First-principles data

ordered WAl0.5Ga0.5Se4 [Cm, monoclinic] by PET-OMat-S+D3(BJ) (machine-learned potential) → polycrystalline shear wave velocity 2.089 km/s, θD from the mean sound velocity 251.3 K